First-principles data

PBEsol predicts that rocksalt YN has a shear modulus (Hill average) of 128.7 GPa, a Young's modulus (Hill average) of 308.7 GPa, an elastic constant C11 of 348.3 GPa, an elastic constant C12 of 82.40 GPa, an elastic constant C44 of 125.9 GPa and a Poisson's ratio (Hill average) of 0.199. PET-OMAD-S (machine-learned potential) predicts that C5 Ge1 Si5 Sn1 [#146] has a shear modulus (Hill average) of 114.5 GPa, a Young's modulus (Hill average) of 279.6 GPa, an elastic constant C11 of 335.0 GPa, an elastic constant C12 of 100.1 GPa, an elastic constant C13 of 71.28 GPa and an elastic constant C33 of 347.7 GPa. GFN1-xTB (tight binding) predicts that SiGe [P-6m2] has a shear modulus (Hill average) of 37.45 GPa, a Young's modulus (Hill average) of 96.44 GPa, an elastic constant C11 of 133.6 GPa, an elastic constant C12 of 51.60 GPa, an elastic constant C13 of 40.90 GPa and an elastic constant C33 of 147.6 GPa. PET-MAD-S 1.6 (machine-learned potential) gives SnSi2Ge3 [P3m1] a shear modulus (Hill average) of 36.88 GPa, a Young's modulus (Hill average) of 93.41 GPa, an elastic constant C11 of 119.0 GPa, an elastic constant C12 of 42.04 GPa, an elastic constant C13 of 35.39 GPa and an elastic constant C33 of 136.9 GPa. PET-MAD-S 1.6+D3(BJ) (machine-learned potential) predicts that Hf3 S4 Se2 [#164] (P$\bar{3}$m1 configuration, 33% heteroatomic pairs) has a shear modulus (Hill average) of 22.58 GPa, a Young's modulus (Hill average) of 55.14 GPa, an elastic constant C11 of 131.6 GPa, an elastic constant C12 of 25.92 GPa, an elastic constant C13 of 8.55 GPa and an elastic constant C33 of 28.31 GPa. r²SCAN predicts that Os1 Se1 Te1 [#31] has a shear modulus (Hill average) of 90.15 GPa, a Young's modulus (Hill average) of 222.6 GPa, a Poisson's ratio (Hill average) of 0.234, a longitudinal speed of sound in a polycrystal of 4.973 km/s and a transverse speed of sound in a polycrystal of 2.929 km/s. rigid-ion Morse (force field) gives strontium zirconium tin oxide (Sr$_{2}$ZrSnO$_{6}$) [#99] a shear modulus (Hill average) of 97.43 GPa, a Young's modulus (Hill average) of 245.0 GPa, an elastic constant C11 of 349.3 GPa, an elastic constant C12 of 78.61 GPa, an elastic constant C13 of 80.16 GPa and an elastic constant C33 of 338.8 GPa. In the lab, GaAs (F-43m) shows a shear modulus of 48.7 GPa, a Young's modulus of 120 GPa (zincblende), a C11 of 121.1 GPa, a C12 of 53.2 GPa (zincblende, single crystal, pure) and a C44 of 59.44 GPa (β-ZnS type, single crystal, 298 K). r²SCAN predicts that zinc-blende GaAs [F-43m] has a shear modulus (Hill average) of 45.60 GPa, a Young's modulus (Hill average) of 113.0 GPa, an elastic constant C11 of 115.3 GPa, an elastic constant C12 of 50.73 GPa and an elastic constant C44 of 57.46 GPa. PET-MAD-S 1.6 (machine-learned potential) predicts that yttrium aluminum phosphide (Y$_{3}$AlP$_{4}$) [#221] has a shear modulus (Hill average) of 49.81 GPa, a Young's modulus (Hill average) of 123.9 GPa, an elastic constant C11 of 191.9 GPa, an elastic constant C12 of 24.78 GPa, an elastic constant C44 of 34.75 GPa and a Poisson's ratio (Hill average) of 0.243. In experiments on Se (amorphous), the Young's modulus is 10 GPa. In experiments on Se (trigonal gray, P3121), the shear modulus is 6.6 GPa (polycrystal). PBE+D3 gives Se [#152] a shear modulus (Hill average) of 13.77 GPa, a Young's modulus (Hill average) of 33.47 GPa, an elastic constant C11 of 23.29 GPa, an elastic constant C12 of 6.51 GPa and an elastic constant C13 of 18.28 GPa. PET-OMat-S (machine-learned potential) predicts that intermetallic WNb$_{6}$ [#69] has a shear modulus (Hill average) of 24.39 GPa, a Young's modulus (Hill average) of 70.04 GPa, a Poisson's ratio (Hill average) of 0.436, a longitudinal speed of sound in a polycrystal of 4.681 km/s, a transverse speed of sound in a polycrystal of 1.578 km/s and an elastic Debye temperature of 204.1 K. PET-OMat-S (machine-learned potential) predicts that Ti4TaNb2Al9 [Pmmm] has a shear modulus (Hill average) of 51.45 GPa and a Young's modulus (Hill average) of 135.1 GPa. PET-OMat-S (machine-learned potential) gives NbCo3 [Pm-3m] (on the lattice of NbIr3) a shear modulus (Hill average) of 57.28 GPa, a Young's modulus (Hill average) of 132.2 GPa, an elastic constant C11 of 115.5 GPa, an elastic constant C12 of 37.72 GPa and an elastic constant C44 of 74.26 GPa. MACE-MPA-0 (machine-learned potential) gives Mo1 N1 Si1 Zr1 [#160] a shear modulus (Hill average) of 35.75 GPa, a Young's modulus (Hill average) of 95.34 GPa, an elastic constant C11 of 194.0 GPa, an elastic constant C12 of 91.77 GPa, an elastic constant C13 of 86.73 GPa and an elastic constant C33 of 80.58 GPa. PET-OMAD-S (machine-learned potential) predicts that scandium yttrium nitride (Sc$_{7}$YN$_{8}$) [#65] has a shear modulus (Hill average) of 156.3 GPa and a Young's modulus (Hill average) of 370.2 GPa. PET-OMat-S (machine-learned potential) predicts that ruthenium nickel silicide (RuNi$_{3}$Si$_{2}$) [#164] has a shear modulus (Hill average) of 66.58 GPa, a Young's modulus (Hill average) of 181.6 GPa, an elastic constant C11 of 370.0 GPa, an elastic constant C12 of 203.4 GPa, an elastic constant C13 of 130.5 GPa and an elastic constant C33 of 339.5 GPa. PBEsol gives Cd2SeTe [R3m] a shear modulus (Hill average) of 13.11 GPa, a Young's modulus (Hill average) of 35.87 GPa, an elastic constant C11 of 68.17 GPa, an elastic constant C12 of 36.63 GPa and an elastic constant C13 of 32.39 GPa. SevenNet-l3i5 (machine-learned potential) predicts that InGa4AlN6 [Cm] has a shear modulus (Hill average) of 86.11 GPa, a Young's modulus (Hill average) of 220.2 GPa, a Poisson's ratio (Hill average) of 0.279, a Vickers hardness (empirical estimate) of 13.00 GPa, a longitudinal speed of sound in a polycrystal of 6.994 km/s and a transverse speed of sound in a polycrystal of 3.874 km/s. r²SCAN+rVV10 predicts that O3 Se1 Sr1 [#11] has a shear modulus (Hill average) of 33.33 GPa, a Young's modulus (Hill average) of 84.94 GPa, a Poisson's ratio (Hill average) of 0.274, a longitudinal speed of sound in a polycrystal of 4.746 km/s and a transverse speed of sound in a polycrystal of 2.647 km/s. MACE-MPA-0 (machine-learned potential) gives Au1 Br1 Cl1 Na1 [#160] a shear modulus (Hill average) of 3.84 GPa, a Young's modulus (Hill average) of 10.91 GPa, an elastic constant C11 of 48.47 GPa, an elastic constant C12 of 39.81 GPa, an elastic constant C13 of 11.08 GPa and an elastic constant C33 of 21.16 GPa. PBEsol gives Sn3PbSeS3 [Immm] a shear modulus (Hill average) of 31.70 GPa, a Young's modulus (Hill average) of 80.79 GPa, a highest zone-centre vibration of the computed cell of 244.5 cm⁻¹, an energy relative to the P4/mmm order of -8.827 meV/atom, a Poisson's ratio (Hill average) of 0.274 and a longitudinal speed of sound in a polycrystal of 4.063 km/s. PET-OMAD-S (machine-learned potential) gives Hg4 S1 Se2 Te1 [#8] a shear modulus (Hill average) of 12.69 GPa, a Young's modulus (Hill average) of 34.99 GPa, a Poisson's ratio (Hill average) of 0.378, a longitudinal speed of sound in a polycrystal of 2.857 km/s, a transverse speed of sound in a polycrystal of 1.264 km/s and an elastic Debye temperature of 137.8 K. PET-OMat-S (machine-learned potential) predicts that ZrHfN2 [P-6m2] has a shear modulus (Hill average) of 140.9 GPa, a Young's modulus (Hill average) of 352.9 GPa, an elastic constant C11 of 450.6 GPa, an elastic constant C12 of 143.5 GPa, an elastic constant C13 of 116.9 GPa and an elastic constant C33 of 479.5 GPa. PET-OMat-S (machine-learned potential) predicts that intermetallic SrMg$_{2}$Al$_{2}$ [#8] has a shear modulus (Hill average) of 19.53 GPa and a Young's modulus (Hill average) of 49.64 GPa.